Simulation summary

* hydroxylated monoclinic ZrO2(-111), with 4.5 bridging OH per nm², reaction O-H* + TaCl5 → O-TaCl4* + HCl (first ligand exchange), 1.33 nm² cell: RPBE//r2SCAN+rVV10 (remark: r2SCAN+rVV10 missed its lab check on barriers; the saddle covers only part of the step) transition state energy with respect to the isolated reactants -0.19 eV, max(Ej − Ei) over all states i and later states j of the reaction path, including the desorbed state 0.72 eV
* amorphous GeSe2 network, reaction Se-Se + HBr → Se-Br + H-Se of one molecule with one Se-Se bond, minimum from a search over such bonds: rev-vdW-DF2 on r2SCAN+rVV10 geometries (remark: barely checked against measurements; a learned potential made the glass; probably about 0.2 eV too low, to judge by coupled cluster on molecules) transition-state energy relative to the gas-phase molecule and pristine glass 0.55 eV
* Si(100)-(2×1), with one H on each dimer atom, reaction Si-H* + Co(iPr-amd)2 → Si-Co(iPr-amd)* + HiPr-amd (ligand exchange on a hydrogen-ended surface; iPr-amd = N,N'-diisopropylacetamidinato), 1.18 nm² cell: RPBE//r2SCAN+rVV10 (remark: not checked against measurements; a structure isn't fully relaxed; crowded by its periodic images) transition state energy with respect to the isolated reactants 2.86 eV
* α-quartz SiO2(0001) slab at a geminal hydroxyl coverage of 9.7 OH/nm², etch step (*O)2SiF(OH) + HF(g) + NH3(g) → (*O)2SiF2 + H2O(g) + NH3(g) (HF replacing OH, with NH3 as the proton's relay), computational cell spanning 1.44 nm² in the surface plane: RPBE//r2SCAN+rVV10 (remark: r2SCAN+rVV10 missed its lab check on barriers; a higher saddle may lie on the way; the saddle covers only a later part of the step; the saddle may be that of another motion) barrier height relative to the separated reactants 0.20 eV